lithiophilite (LiMnPO4) by r2SCAN+U → D_calc 3.46 g/cm^3, E_hull (compound itself excluded from the hull) -14 meV/atom [experiment: density = 3.34 g/cm³ (lithiophilite)]
orthorhombic SrTeO4 in Pbcn by DFT-r2SCAN → D_calc 5.01 g/cm^3, E_hull (compound itself excluded from the hull) -112 meV/atom, E_coh 4.53 eV/atom
monoclinic V5Te8 in C2/m by DFT-r2SCAN → D_calc 6.42 g/cm^3, E_hull (compound itself excluded from the hull) 18 meV/atom, E_coh 3.75 eV/atom, DOS(E_F) 0.40 per eV per atom
monoclinic Bi24HfSb7Se48 in Cm by r2SCAN+rVV10 → D_calc 6.95 g/cm^3, E_hull (compound itself excluded from the hull) 45 meV/atom, E_coh 3.12 eV/atom, DOS(E_F) 0.06 per eV per atom
monoclinic TiS3 in P2_1/m by r2SCAN+D4 → D_calc 3.20 g/cm^3, E_hull (compound itself excluded from the hull) -21 meV/atom [experiment: density = 3.25 g/cm³ (x-ray)]
trigonal TiCr3Ge2C2 in P3m1 by DFT-r2SCAN → D_calc 6.30 g/cm^3, E_hull (compound itself excluded from the hull) 15 meV/atom, E_coh 5.02 eV/atom, DOS(E_F) 0.50 per eV per atom
orthorhombic CaY15Pt16P16 in Fmm2 by DFT-r2SCAN → D_calc 9.05 g/cm^3, E_hull (compound itself excluded from the hull) 3 meV/atom, E_coh 5.85 eV/atom, DOS(E_F) 0.37 per eV per atom
orthorhombic LaCeNiPt in Amm2 by DFT-r2SCAN → D_calc 9.41 g/cm^3, E_hull (compound itself excluded from the hull) 93 meV/atom, E_coh 5.30 eV/atom, DOS(E_F) 1.36 per eV per atom
rhombohedral GeSb2Te4 in R3m by r2SCAN+D4 → D_calc 6.22 g/cm^3, E_hull (compound itself excluded from the hull) 16 meV/atom [experiment: GeSb2Te4 (stable, layered, R-3m): density = 6.467 g/cm³ (calculated from lattice parameters)]
triclinic SrY7Cr8Te8O48 in P-1 by r2SCAN+U → D_calc 5.42 g/cm^3, E_hull (compound itself excluded from the hull) 12 meV/atom, DOS(E_F) 0.22 per eV per atom
orthorhombic LaPdGe2 in Cmcm by DFT-r2SCAN → D_calc 7.66 g/cm^3, E_hull (compound itself excluded from the hull) -5 meV/atom, E_coh 4.83 eV/atom, DOS(E_F) 0.34 per eV per atom
NaBiTe2 in R-3m by DFT-r2SCAN → D_calc 6.14 g/cm^3, E_hull (compound itself excluded from the hull) -58 meV/atom, E_coh 2.62 eV/atom
orthorhombic ZrCuGe in Pnma by DFT-r2SCAN → D_calc 7.81 g/cm^3, E_hull (compound itself excluded from the hull) 5 meV/atom, E_coh 5.13 eV/atom, DOS(E_F) 0.40 per eV per atom
orthorhombic Mg7Pt2Au2 in Imm2 by DFT-r2SCAN → D_calc 7.93 g/cm^3, E_hull (compound itself excluded from the hull) 14 meV/atom, E_coh 3.39 eV/atom, DOS(E_F) 0.30 per eV per atom
tetragonal ZrNi2Si2 in I4/mmm by DFT-r2SCAN → D_calc 6.48 g/cm^3, E_hull (compound itself excluded from the hull) -43 meV/atom, E_coh 5.71 eV/atom, DOS(E_F) 0.51 per eV per atom
TlCa2Cl5 in P21/c by r2SCAN+rVV10 → D_calc 3.88 g/cm^3, E_hull (compound itself excluded from the hull) -2 meV/atom, E_coh 4.08 eV/atom
ThCr2Si2-type LaCo2Si2 in I4/mmm by DFT-r2SCAN → D_calc 6.40 g/cm^3, E_hull (compound itself excluded from the hull) -67 meV/atom, E_coh 5.20 eV/atom, DOS(E_F) 0.58 per eV per atom
cubic TaMn3 in Fm-3m by DFT-r2SCAN → D_calc 9.63 g/cm^3, E_hull (compound itself excluded from the hull) 134 meV/atom, E_coh 4.34 eV/atom, DOS(E_F) 0.79 per eV per atom
monoclinic Ba2Sn3O8 in C2/m by DFT-r2SCAN → D_calc 5.98 g/cm^3, E_hull (compound itself excluded from the hull) 46 meV/atom, E_coh 5.09 eV/atom
monoclinic Sb2O5 in C2/c, no spin by DFT-r2SCAN → D_calc 6.65 g/cm^3, E_coh 4.17 eV/atom [experiment: Sb2O5 (C2/c): density = 6.7 g/cm³, cohesive energy = 4.2 eV per atom]
AlTe in P63/mmc by rev-vdW-DF2 → D_calc 4.09 g/cm^3, E_hull (compound itself excluded from the hull) -13 meV/atom
orthorhombic LaScO3 in Pnma by r2SCAN+rVV10 → D_calc 5.83 g/cm^3, E_hull (compound itself excluded from the hull) -72 meV/atom, E_coh 7.28 eV/atom [experiment: density = 5.786 g/cm³ (perovskite, from unit-cell volume)]
ZrAl2Ge in P4/mmm by DFT-r2SCAN → D_calc 5.22 g/cm^3, E_coh 4.55 eV/atom, DOS(E_F) 0.415 per eV per atom
Pt32B in Pm-3m, no spin by DFT-r2SCAN → D_calc 20.83 g/cm^3, E_coh 5.71 eV/atom, DOS(E_F) 1.668 per eV per atom